Calculated properties

AgRh2Zn3 (space group No. 65)
functional: PBEsol+DMFT
calculated band gap: 0.00 eV

LaPb2PdSi (space group No. 107)
functional: HSE
calculated band gap: 0.00 eV